We ran G0W0@r2SCAN on SrDy2O4 (Pnma) (remark: 4f levels left out) and found that its smallest direct quasiparticle gap from G0W0 on top of r2SCAN is 6.01 eV and its minimum direct gap minus fundamental gap from G0W0 on top of r2SCAN is 0.00 eV.
We ran r2SCAN on Hf3Ge(101) surface (P4_2/n) and found that its specific surface energy is 2.02 J m-2.